amorphous InGaZnO4, O atom (bonded to 2 In, 1 Ga and 1 Zn; 3.80 Å from the defect) at an O vacancy holding one H (charge -1; as H on metal; the missing O was bonded to 1 In and 3 Zn; nearest metals In at 1.4 Å, Zn at 2.2 Å, Zn at 2.4 Å, Zn at 3.0 Å and In at 3.2 Å) | r²SCAN (remark: not checked against measurements; a learned potential made the glass; metals trap two of the electrons, and in HSE06 such forms are almost never as stable as charge +1; includes a lasting rearrangement of the glass; without the cell's charged background, about 0.2 eV higher per unit of positive charge; with the core hole its sign may differ) | initial-state O 1s core-level shift (CLS) from the mean O binding energy in the defect-free film 0.22 eV | initial-state ΔBE(O 1s) vs. the same atom without the defect 0.01 eV